DFT results

[HSE06 (partly with r2SCAN force constants) + T-matrix and Boltzmann transport] ZnInGaO₄ (R3m, no. 160), Ge(Zn), single-mode RTA at T = 300 K, ordered approximant, net defect charge +2 e, 1×10²⁶ defects/m³, e-ph scattering omitted (remark: the same calculation in r2SCAN missed its lab check on dopants that give free carriers; the defect's scattering is probably a little low; the real, disordered material conducts heat much less well): phonon mean free path (below which 50% of the heat is carried) = 190 nm